{"compound": "CdLi2Na4Br8", "space_group": "I4/mmm, tetragonal", "method": "SevenNet-l3i5+D3(BJ) (machine-learned potential)", "remark": "doubtful: the cell and its end members may not have kept one structure", "formation energy referenced to the Fm-3m phases of Na6CdBr8 and Li6CdBr8 [meV atom⁻¹]": 17.54}